Simulation summary

Compound; Space group; Method; Remark; Magnetic moment [μB per atom]
Mg3Mn2Ti5N10; P21/m; DFT-r2SCAN; -; 0.00
Ta2Nb5B4C4; Immm; DFT-r2SCAN; -; 0.00
Ge2 P4 Si1; I-42m; LAK; -; 0.00
O4 Ta1 Ti1; P2_1; SCAN; the magnetic order is undecided; 0.17